Computed values

HSE06 on r2SCAN geometries run on amorphous InGaZnO4 of low density (5.53 g/cm³), O atom (neighbours Ga at 1.82 Å (which has 4 O), Zn at 1.94 Å (4 O), Zn at 1.96 Å (4 O); 2.59 Å from the defect) at interstitial H (charge 0; as H on metal; nearest metals Zn at 1.7 Å, Zn at 1.8 Å, Ga at 2.6 Å, Ga at 3.3 Å and Zn at 3.3 Å) (remark: a learned potential made the glass; this form is never the stable one in HSE06) finished: atomic s spin population ρs in the PAW sphere = 0.003 electrons, atomic p spin population (PAW sphere) = 0.043 electrons
LAK on r2SCAN geometries run on amorphous InZnO_x (In/Zn = 1/2), H atom (neighbours Zn at 1.79 Å (which has 4 O), Zn at 1.97 Å (4 O), In at 2.18 Å (5 O); nearest O at 2.37 and 2.52 Å) at interstitial H (charge 0; as H on metal; nearest metals Zn at 1.8 Å, Zn at 2.0 Å, In at 2.2 Å, Zn at 3.1 Å and Zn at 3.1 Å) (remark: a learned potential made the glass; the structure isn't a minimum in HSE06; this form is never the stable one in HSE06) finished: atomic s spin population ρs in the PAW sphere = 0.150 electrons
HSE06 on r2SCAN geometries run on amorphous GaZnO_x (Ga/Zn = 2/1), O atom (neighbours Ga at 1.82 Å (which has 3 O), Ga at 1.90 Å (4 O), Ga at 1.96 Å (5 O); 2.89 Å from the defect) at an O vacancy (charge +1; the missing O was bonded to 2 Ga and 1 Zn; nearest metals Ga at 1.9 Å, Zn at 2.0 Å, Ga at 2.2 Å, Ga at 3.2 Å and Ga at 3.5 Å) (remark: a learned potential made the glass; this form is never the stable one in HSE06) finished: atomic s spin population ρs in the PAW sphere = 0.008 electrons, atomic p spin population (PAW sphere) = 0.069 electrons
HSE06 on r2SCAN geometries run on amorphous In-Ga oxide (In:Ga = 1:1), In atom (neighbours O at 2.07, 2.10, 2.10, 2.29, 2.32 and 2.55 Å; nearest metal Ga at 3.18 Å; 4.02 Å from the defect) at an O vacancy (charge +1; the missing O was bonded to 3 Ga; nearest metals Ga at 1.8 Å, Ga at 2.0 Å, Ga at 2.5 Å, In at 3.4 Å and Ga at 3.9 Å) (remark: a learned potential made the glass; it may ionize in a larger cell; this form is never the stable one in HSE06) finished: atomic s spin population ρs in the PAW sphere = 0.006 electrons, atomic p spin population (PAW sphere) = 0.004 electrons, nd↑ − nd↓ in the atom's PAW sphere = 0.001 electrons
HSE06 on r2SCAN geometries run on amorphous In-Ga-Zn oxide (In:Ga:Zn = 4:1:1), In atom (neighbours O at 2.10, 2.12, 2.14, 2.22, 2.26 and 2.28 Å; nearest metal Ga at 2.93 Å; 4.94 Å from the defect) at an O vacancy (charge +1; the missing O was bonded to 3 In and 1 Zn; nearest metals In at 2.0 Å, In at 2.3 Å, Zn at 2.4 Å, In at 2.4 Å and Zn at 3.2 Å) (remark: a learned potential made the glass; it may ionize in a larger cell; this form is never the stable one in HSE06) finished: atomic s spin population ρs in the PAW sphere = 0.003 electrons, atomic p spin population (PAW sphere) = 0.002 electrons, nd↑ − nd↓ in the atom's PAW sphere = 0.000 electrons
HSE06 on r2SCAN geometries run on amorphous Ga2O3, Ga atom (neighbours O at 1.85, 1.92, 1.93, 1.95 and 1.97 Å; nearest metal Ga at 2.84 Å; 5.08 Å from the defect) at an O vacancy (charge +1; the missing O was bonded to 4 Ga; nearest metals Ga at 1.8 Å, Ga at 2.2 Å, Ga at 2.2 Å, Ga at 2.3 Å and Ga at 3.4 Å) (remark: a learned potential made the glass; this form is never the stable one in HSE06) finished: atomic s spin population ρs in the PAW sphere = 0.003 electrons, atomic p spin population (PAW sphere) = 0.003 electrons, nd↑ − nd↓ in the atom's PAW sphere = 0.001 electrons
LAK on r2SCAN geometries run on amorphous Ga-Zn oxide (Ga:Zn = 1:1), Zn atom (neighbours O at 1.86, 1.87 and 2.02 Å; nearest metal Zn at 2.79 Å; 1.94 Å from the defect) at an O vacancy (charge +1; the missing O was bonded to 1 Ga and 2 Zn; nearest metals Ga at 1.6 Å, Zn at 1.9 Å, Zn at 1.9 Å, Zn at 3.4 Å and Zn at 3.5 Å) (remark: a learned potential made the glass; this form is never the stable one in HSE06) finished: atomic s spin population ρs in the PAW sphere = 0.007 electrons, atomic p spin population (PAW sphere) = 0.018 electrons, nd↑ − nd↓ in the atom's PAW sphere = 0.018 electrons
r2SCAN meta-GGA run on amorphous GaZnO_x (Ga/Zn = 5/1), O atom (neighbours Ga at 1.87 Å (which has 4 O), Ga at 1.88 Å (3 O), Zn at 2.08 Å (4 O), Zn at 2.23 Å (5 O); 3.48 Å from the defect) at an O vacancy holding one H (charge 0; as H on metal; the missing O was bonded to 3 Ga; nearest metals Ga at 1.7 Å, Ga at 2.2 Å, Ga at 2.4 Å, Ga at 3.1 Å and Zn at 3.5 Å) (remark: a learned potential made the glass; this form is never the stable one in HSE06) finished: atomic s spin population ρs in the PAW sphere = 0.011 electrons, atomic p spin population (PAW sphere) = 0.054 electrons